substitutional nitrogen impurity (N_O) in amorphous In-Ga-Zn-O of composition In:Ga:Zn = 2:1:2, on O site, pre-defect bond distances 2.01 Å to Zn and 2.08/2.19/2.24 Å to In by r²SCAN (remark: a learned potential made the glass; not checked against measurements, and a related check on crystals missed; one site in one model) → (1-/1+) charge transition level above the VBM 0.73 eV
alpha-tellurium dioxide [No. 92], Ta substituting for Te (Ta_Te) by G0W0@r2SCAN + r2SCAN relaxation energies (remark: spin-orbit coupling matters here, and is left out; less sure for a partly filled d or f shell; the host's gap may be too narrow; not converged with the cell's size; not checked against measurements) → (1-/1+) charge transition level above the VBM 2.75 eV
excess Ru atom in non-crystalline Si₃N₄, mean of per-cell minimum-energy sites by HSE06 on r2SCAN geometries (remark: not checked against measurements; a learned potential made the glass; the guest binds to a flaw of the glass in some cells) → (2+/3+) charge transition level above the VBM 0.22 eV, (1+/2+) charge transition level above the VBM 1.35 eV, (0/1+) charge transition level above the VBM 1.79 eV, (1-/0) charge transition level above the VBM 2.50 eV
zinc-blende InP [F-43m], vacancy of P, net spin 0 μB at charge +3 and 1 μB at charge +2 by HSE (remark: one charge is never the lowest (negative U)) → (2+/3+) charge transition level above the VBM 0.46 eV, (2+/3+) charge transition level below the CBM 0.89 eV
an adatom of Y on free-standing monolayer 2H-WS2 by dielectric-dependent range-separated hybrid r2SCAN (remark: the same atoms are lower as another defect; such values missed their lab check) → (0/1+) charge transition level above the VBM 1.85 eV, (0/1+) charge transition level below the CBM 1.07 eV, vacuum-referenced (+1/0) charge transition level -4.58 eV, (1-/0) charge transition level above the VBM 2.97 eV, (1-/0) charge transition level below the CBM -0.04 eV, vacuum-referenced (0/-1) charge transition level -3.46 eV
Ru dissolved interstitially in a-SiCN:H with 21% H, mean of per-cell minimum-energy sites by DD-PBE0 on r2SCAN geometries (remark: not checked against measurements; the glass is a bond-switching model; charge or spin leaves the guest in some cells; the guest binds to a flaw of the glass in some cells; this method may prefer other sites) → (2+/3+) charge transition level above the VBM 0.32 eV
Cl adatom on free-standing monolayer GeS (puckered) by HSE (remark: such values missed their lab check) → (1-/1+) charge transition level above the VBM 1.08 eV, (1-/1+) charge transition level below the CBM 1.38 eV, vacuum-referenced (+1/-1) charge transition level -4.52 eV
4H-silicon carbide [No. 186], W interstitial (Wᵢ), overall spin moment 0 μB when the defect charge is +4, 1 μB when it is +3 by r²SCAN (remark: an unsure charge correction; one charge would lose its carrier to a band; this method missed its lab check) → (3+/4+) charge transition level above the VBM -0.23 eV, (3+/4+) charge transition level below the CBM 2.84 eV